DFT results

- beta-Ga2O3 [C2/m], non-spin-polarized: r²SCAN+U formation enthalpy -2.18 eV/atom; vs measured: Ga2O3 (C2/m): formation enthalpy -1083.3 kJ/mol (298 K)
- calcite-type BInO3: DFT (r2SCAN) formation enthalpy -2.29 eV/atom
- (001)-oriented CuGe2Hf surface [P4/nmm]: DFT (r2SCAN) r²SCAN adsorption energy E_ads of molecularly adsorbed H2O -0.92 eV
- (11-21)-oriented GeTi2 surface [P-62m]: the study of adsorption in HSE06+D4 (starting from r²SCAN's structures) energy of adsorption of OH from the D4-corrected HSE06 hybrid functional -3.09 eV, ΔE_ads of Cl (HSE06-D4) -3.40 eV, HSE06-D4 adsorption energy of Cl relative to that of OH -0.31 eV
- (112)-oriented CuGaMgTe3 surface [Cm]: r²SCAN+rVV10 surface energy σ 0.48 J m⁻²
- C2GdKO6 [P3m1]: DFT (r2SCAN) V/N 13.1 A^3/atom
- double perovskite Ca2InO6Ta: DFT (r2SCAN) net magnetization 0.00 μ_B/atom
- (010)-oriented BaP2Pd4 surface [Cmmm]: DFT (r2SCAN) (remark: on (010), S next to Ba, H to Ba and Pd) H2S dissociation barrier relative to the adsorbed molecule at the r2SCAN level 0.23 eV, transition-state (TS) energy for H2S splitting at the r2SCAN level -0.381 eV